Within GGA-PBEsol, a 2D sheet of CdI2-type iron(II) bromide (2 layers thick) is found to have a net magnetization of 1.33 μ_B/atom.
Within GGA-PBEsol, the (111) beta-cobalt surface (12.0 Å thick layer) is found to have a net magnetization of 1.68 μ_B/atom.
Within DFT-LDA, NaMnFeAs2 (Cmme) is found to have a net magnetization of 0.53 μ_B/atom.
the (100) orthorhombic perovskite calcium ruthenium trioxide surface (11.1 Å thick layer) was studied in r²SCAN, where its net magnetization equals 0.40 μ_B/atom.
Within r²SCAN, a (100)-oriented film of MnNbGe4 (approximately 8 Å in thickness, {001}-oriented with respect to the parent tetragonal axes) is found to have a net magnetization of 0.48 μ_B/atom.
Fe2CdBa3O6 (C2/m, No. 12) was studied in GGA-PBE, where its net magnetization equals 0.57 μ_B/atom.
the (11-20) CrCdSe2 surface (R3m, No. 160) (8.3 Å thick layer) was studied in WC, where its net magnetization equals 1.00 μ_B/atom.
Within GGA-PBEsol, NiPdCoFe3 (Amm2, No. 38) is found to have a net magnetization of 1.73 μ_B/atom.
The (10-10) surface of NiFe (R-3m) (3.6 Å film) was studied in GGA-PBE, where its net magnetization equals 1.82 μ_B/atom.
Ga2AlMn6MgAs3 (P-6m2, No. 187) was studied in DFT-LDA, where its net magnetization equals 0.85 μ_B/atom.
Within GGA-PBEsol, the (010) iron tetraboride surface (Pnnm, No. 58) (7.9 Å thick layer) is found to have a net magnetization of 0.06 μ_B/atom.
Within GGA-PBEsol, the (100) surface of FeCoNi (I4mm) (3.7 Å film) is found to have a net magnetization of 1.75 μ_B/atom.